Simulation summary

Compound	Theory	Remark	Result
monolayer PdSe2 on In(001)	r²SCAN+rVV10	the sheet didn't stay whole	unrelaxed W_sep 0.696 J m-2; vertical separation dz at the interface 2.59 Å; WF of the contact 4.05 eV; vacuum-level shift ΔE_vac upon sheet adsorption 0.519 eV
cubic NaCl(110)/hexagonal InGaO3(11-20) interface, fit 2	r²SCAN+rVV10 with HSE06 band edges	-	valence band lineup (NaCl measured from InGaO3) -1.07 eV; conduction band lineup (NaCl measured from InGaO3) 2.32 eV